Simulation summary

1. SiO2/Si(001) (model 3), O dangling bond (backed by one Si) with F in place of the O (charge 0; 5.4 Å into the amorphous SiO2 from the interface; nearest its centre are F at 0.0 Å, Si at 1.6 Å and O at 2.5 Å) in a stack: PBEsol on HSE06 geometries (remark: atoms' shifts narrowly missed their lab check; one small model of the interface) initial-state shift in the 2p binding energy of one silicon atom caused by the defect centered 3.3 Å away 0.04 eV, initial-state shift in the 2p binding energy of one silicon atom caused by the defect centered 3.5 Å away -0.22 eV, initial-state shift in the 1s binding energy of one oxygen atom caused by the defect centered 3.6 Å away 0.03 eV, defect-induced initial-state Si 2p binding-energy shift for one atom 3.6 Å from the defect center (lower-valued of 2 site types at that distance) -0.22 eV, defect-induced ΔEB(Si 2p) (initial state, one atom 3.6 Å from the defect center, higher of 2 distinct values there) 0.11 eV, initial-state shift in the 2p binding energy of one silicon atom caused by the defect centered 3.8 Å away 0.13 eV
2. cyclo[C(C)CHCHCHCH]* + O* → cyclo[C(C)CCHCHCH]* + OH* on Rh(211): r²SCAN+rVV10//rev-vdW-DF2 (remark: the same calculation in rev-vdW-DF2 missed its lab check; the slab's lower magnetic state isn't used) ETS − EIS, with the reactants adsorbed separately as the initial state 1.37 eV
3. Cr(CO)6 adsorbate on a hydroxylated TiO2(001) anatase surface with a terminal OH coverage of 4.7 per nm², 0.78 intact molecules per nm²: r²SCAN+rVV10 (remark: not checked against measurements; the real surface's reconstruction is left out) Ead (negative values indicate attraction to the surface) -0.55 eV
4. pseudomorphic cobalt on molybdenum (110): RPBE (remark: the same calculation in r2SCAN+rVV10 missed its lab check on wetting; a layer relaxed to another structure in this method) ΔE_bury per atom (first ML beneath one substrate layer) 0.52 eV
5. Cu [#225], under [110] uniaxial compressive stress: r2SCAN meta-GGA (remark: past the first instability in r2SCAN) lateral strain in the [001] direction at 20% axial compression 12.6 %, lateral strain in the [001] direction at 22% axial compression 14.5 %, lateral strain in the [001] direction at 24% axial compression 14.7 %, lateral strain in the [001] direction at 26% axial compression 16.9 %, lateral strain in the [001] direction at 28% axial compression 16.8 %, lateral strain in the [001] direction at 30% axial compression 19.0 %
6. HfZrO4 [P-1], Mg on Hf's site, an ordered alloy: HSE06 hybrid DFT (remark: this charge state isn't settled) d_min(Mg–O), q = -2 2.04 angstrom, magnitude of the Mg displacement from its lattice site for defect charge -2 0.09 angstrom
7. clean (001)-oriented monoclinic HfO2 surface, C atom (in C2H6Al; bonded to 3 H and Al, and to Hf of the surface) of reacted AlMe3 (split into C2H6Al (on Hf and O) and CH3 (on Hf)), adsorbed at a surface density of 0.95 × 10¹⁴ per cm²: r²SCAN on r²SCAN+rVV10 geometries (remark: the surface is metastable, as it has a lower form; other products may be lower) ground-state partial charge on C from Bader analysis -0.70 e, Q_Bader of C (final state, incl. core-hole charge) -1.39 e, adsorbate Bader electron gain in the core-hole state (overstates charge transfer) 0.21
8. gaseous InBr3(CO)⁻, doublet, in loosely held pieces, anion of: tribromo(carbonyl)indium: ωB97X-D3(BJ) zero point energy (ZPE) 0.209 eV, harmonic wavenumber of the lowest-frequency vibration 17 cm-1, highest normal-mode frequency (harmonic) 2225 cm-1
9. Ni + Lu system (two neutral atoms in free space), lowest electronic state found, head-on collision, vs. center-of-mass energy: scalar-relativistic r²SCAN (remark: not checked against measurements) internuclear separation at closest approach for E = 1000 eV 0.638 angstrom, internuclear separation at closest approach for E = 3000 eV 0.4649 angstrom
10. the aqueous oxidation of the Ge-H bond of GeH(GeH3)2-H (a cluster model of germanium) by H2O2, 4 further explicit waters, etchant at 1 mol/L, one-step oxidation: ωB97M-V/SMD//B3LYP-D4 (remark: this method missed its lab check) ΔEel(separated reactants → reactant complex) -23.5 kJ/mol, relative electronic energy of the product complex (separated reactants set to zero) -395.9 kJ/mol
11. dissociative electron attachment to gas-phase Te(SiH3)Cl producing TeCl⁻ and SiH3: CCSD(T)//ωB97X-D3(BJ) (remark: not checked against measurements) thermochemical onset at 0 K 0.16 eV
12. gas-phase reaction SiMe3(NC4H8) + HF → SiMe2F(NC4H8) + CH4, NC4H8: pyrrolidino: PBE0-D3(BJ) transition-state imaginary wavenumber (magnitude) 815 cm-1, RTS(F-H) for bond breaking 1.233 angstrom, RTS(Si-C) for bond breaking 2.192 angstrom, C···H separation in the TS structure for the nascent bond 1.291 angstrom, Si···F separation in the TS structure for the nascent bond 2.102 angstrom
13. reaction Mo(C6H6)(CO)3* → Mo(cyclo[CCHCHCHCHCH])(CO)3* + H* on Mo(110): rev-vdW-DF2 (remark: this method missed its lab check; it probably has a faster way to split) activation energy (Ea) relative to the adsorbed reactant state 1.15 eV, ETS relative to the gas-phase reactant -4.17 eV
14. one N-for-Al substitution 2.3 Å deep in θ-CuAl2(001) with Al termination, N moves off-site on relaxation: RPBE on rescaled rev-vdW-DF2 geometries (remark: the same calculation in rev-vdW-DF2 missed its lab check on pure metals; metastable, as a structure with a displaced host atom lies lower; reference state: metastable, as a structure with a displaced host atom lies lower) segregation energy ΔE_seg referenced to a like site 4.7 Å beneath the surface (negative values favour this site) 0.05 eV
15. diamond cubic Si [Fd-3m], Sc on Si's site, net spin 0 μB at charge +1 and 1 μB at charge 0, in a metastable form at charge 0: HSE06 + one-dimensional multiphonon theory (remark: it has rearranged away from the named sites; other routes probably dominate; such values missed their lab check badly, and real capture can be far faster) hole-capture cross section of the 0 charge state at 300 K, direct multiphonon process 4.3e-18 cm², hole-capture cross section of the 0 charge state at 150 K, direct multiphonon process 3.6e-19 cm², hole-capture cross section of the 0 charge state at 450 K, direct multiphonon process 2.2e-17 cm², hole capture coefficient Cp at 300 K by direct multiphonon capture, initial charge state 0 6.6e-11 cm³/s, Ea of the hole-capture cross-section σp(T) around 300 K (initial charge state q = 0) 0.11 eV
16. Ruddlesden-Popper phase Sr3Ti2O7 with 4 Pb substituted for Sr in a cell of 2 formula units, lowest arrangement found, stress-free, space group C2/m, the ideal Ruddlesden-Popper cell's axes a ≤ b: r²SCAN+rVV10 (remark: this method missed its lab check; functionals give different space groups) soft-mode frequency along the a axis 136 cm-1, soft-mode frequency ωs in the b direction 111 cm-1, wavenumber of the soft transverse optical phonon polarised along c 77 cm-1, fractional soft-mode contribution to ε_ion along a 0.50, ratio of the soft-mode dielectric strength to the ionic permittivity along b 0.18, relative weight of the soft mode in the phonon part of the permittivity (E ∥ c) 0.34
17. initially pristine wurtzite-phase ZnO (10-10), with 1.5 O per nm² replaced by S, 1.34 nm² surface cell: r²SCAN+rVV10 (remark: from a provisional projection) mean ICOHP per S–Zn bond, added S with 3 Zn neighbours -2.52 eV, mean ICOBI per S–Zn bond, added S with 3 Zn neighbors 0.42
18. Ga adatom on free-standing graphene with a divacancy having 4 edge C atoms substituted by N: RPBE on r²SCAN+rVV10 geometries (remark: the same calculation in r2SCAN+rVV10 missed its lab check) E_bind at the most favourable binding site, free-atom reference, positive when bound 3.89 eV, relative energy of the deepest site (zero: adatom on pristine sheet) -3.41 eV
19. gas-phase ion-pair formation e⁻ + ZnMe(iPr) → Zn(iPr)⁺ + CH3⁻ + e⁻: ωB97M-V//ωB97X-D3(BJ) (remark: not checked against measurements) thermochemical onset at 0 K 9.74 eV
20. the gas-phase dissociative ionization e⁻ + SnMe(NMe2)3 → SnMe(NMe2)2 + NMe2⁺ + 2 e⁻: PBE0-D3(BJ)//ωB97X-D3(BJ) (remark: not checked against measurements; a ground state's spin is unsure; the ion is taken intact, though it has a lower isomer) thermochemical onset at 0 K 11.03 eV
21. gaseous GeMe2Br, name: bromodimethylgermanium: B2GP-PLYP-D3(BJ)//ωB97X-D3(BJ) (remark: not checked against measurements) vertical IE 7.86 eV, adiabatic ionization potential 6.83 eV, vertical electron affinity 1.24 eV, EA_ad 2.07 eV, anion vertical detachment energy 2.67 eV
22. amorphous organosilica (SiCOH) with a quarter of its siloxane linkages replaced by Si-CH2-Si (represented by Si32C16O48H32), reaction Si-C + HCl → Si-Cl + H-C of one molecule with one Si-C bond, one typical bond, r = 1.85 Å, θ(Si–C–X) = 110°/110°/111°, nearest neighbors of attacked Si: 2 O and 2 C, of leaving C: 2 H and 2 Si: r²SCAN+rVV10 (remark: the glass is a bond-switching model) ZPE correction to the energy of the reactant complex (relative to the isolated molecule and pristine glass) 0.04 eV, transition-state ΔZPE with respect to the free molecule and the bare glass 0.07 eV, ZPVE contribution to the reaction energy ΔEr (w.r.t. the gas-phase reactant and guest-free glass) 0.16 eV
23. gas-phase dissociation GeH3(SMe) → GeH2(SMe) + H: B2GP-PLYP-D3(BJ)//ωB97X-D3(BJ) (remark: not checked against measurements) dissociation energy at 0 K 3.35 eV
24. 4H-SiC [P63mc], interstitial Ti, net spin 1 μB at charge +3 and 2 μB at charge +2: HSE06 hybrid DFT (remark: the carrier changes its orbital on the way; from an extrapolated curve; such barriers missed their lab check, and real ones can be far lower) classical barrier to electron trapping by the defect in charge state +3, from configuration-coordinate curves 2.47 eV, classical barrier for hole capture at charge state +2 (configuration-coordinate diagram) 0.09 eV
25. amorphous SiO2 with an areal OH density of 4.1 groups/nm², reaction O-H* + O-Mg(C5H5)* → (O)2Mg* + CpH (later ligand exchange; following O-H* + MgCp2 → O-Mg(C5H5)* + CpH; the grafted Mg is bonded to one O and one OH of the surface), 1.45 nm² surface cell: transition-state theory on rev-vdW-DF2//r²SCAN+rVV10 (remark: r2SCAN+rVV10 missed its lab check on barriers; one patch of a glass that a learned potential made; the products lie above the transition state) lg(k/s⁻¹) at 100 °C 7.9, lg(k/s⁻¹) at 200 °C 8.9, lg(k/s⁻¹) at 300 °C 9.6, lg(k/s⁻¹) at 400 °C 10.1
26. Si0.5Ge0.5(100), with OH on each dimer's Si and H on its Ge, on alternate sides of the row, after replacing 2.4 OH per nm² by F, removal of one surface atom as SiF(g), 1.23 nm² surface cell: rev-vdW-DF2//r²SCAN+rVV10 (remark: not checked against measurements; an upper bound; one random arrangement of the alloy) minimum removal energy over the sites sampled, any ligands coming from the surface 5.05 eV
27. Te-doped t-HfO2 (P42/nmc, 12.5% Te on cation sites), fully relaxed Hf28Te4O64 supercell, one special quasi-random structure: r2SCAN meta-GGA (remark: the same calculation in r2SCAN+rVV10 missed its lab check; the tetragonal cell is distorted, and is tetragonal only on average) energy referenced to the polar Pca21 structure 64.6 meV per formula unit
28. amorphous In-Ga-Zn oxide (In:Ga:Zn = 1:2:1), O atom (bonded to 1 In and 2 Ga; 2.56 Å from the defect) at an O vacancy (charge +2; the missing O was bonded to 3 Ga; nearest metals Ga at 2.5 Å, Ga at 2.6 Å, Ga at 2.8 Å, Zn at 3.5 Å and Ga at 3.6 Å): HSE06 on r²SCAN geometries (remark: such values missed their lab check; a learned potential made the glass; includes a lasting rearrangement of the glass) ¹⁷O QCC (C_Q) 5.47 MHz
29. complexation reaction [RuF5(H2O)]²⁻ + F⁻ = [RuF6]³⁻ + H2O in water: ωB97M-V/C-PCM//B3LYP-D4 with no outer waters (remark: the same calculation in ωB97M-V/SMD missed its lab check) log K for binding at 25 °C 4.1
30. Al/F co-doped Hf0.5Zr0.5O2 (antipolar o-phase, Pbca, 3.12% Al on cation sites, 1.56% F on anion sites), fully relaxed Zr16Hf15AlO63F supercell, one special quasi-random structure: r²SCAN+rVV10 (remark: not checked against measurements) energy referenced to the polar Pca21 structure -5.4 meV per formula unit
31. Y + Hg system (two neutral atoms in free space), lowest-energy state found, with respect to the isolated atoms: scalar-relativistic MP2 (remark: not checked against measurements) E_int at R = 1.5 Å 34.61 eV, E_int at R = 1.6 Å 23.86 eV, E_int at R = 1.8 Å 11.57 eV, E_int at R = 2 Å 5.656 eV, E_int at R = 2.4 Å 1.192 eV, E_int at R = 2.8 Å -0.021 eV
32. Si30C10O55H30 supercell representing OSG (SiCOH) with 1 terminal methyl per 3 Si, reaction Si-O + NH3 → Si-NH2 + H-O of one molecule with one Si-O bond, bare site, one Si–O bond (1.63 Å, Si–O–Si angle 126°) chosen for a low-lying TS, with 4 O around the Si to be attacked and 2 Si around the leaving O: r²SCAN+rVV10 (remark: the glass is a bond-switching model) net atomic charge on the attacked Si (Bader) 3.26 e, Bader charge of the leaving oxygen -1.63 e